Simulation summary

crystal; symmetry; theory; calculated widest gap in the density of states around EF [eV]; calculated energy separation between the highest filled and lowest empty states [eV]
Al3PAs2; I-4m2; HSE06; 2.124; 2.124